First-principles data

low-density amorphous InGaZnO₄ (5.53 g/cm³), Ga atom (neighbours O at 1.84, 1.88 and 1.88 Å; H at 1.58 Å; nearest metal Zn at 2.91 Å; 1.58 Å from the defect) at an O vacancy holding two H (charge 0; as two H on metals; the missing O was bonded to 1 In and 2 Ga; nearest metals Ga at 1.6 Å, In at 2.2 Å, Ga at 2.5 Å, Zn at 2.9 Å and Ga at 3.6 Å) by LAK on r2SCAN geometries (remark: such values missed their lab check; a learned potential made the glass) -> quadrupole coupling C_Q of ⁷¹Ga -18.4 MHz, field-gradient asymmetry η 0.85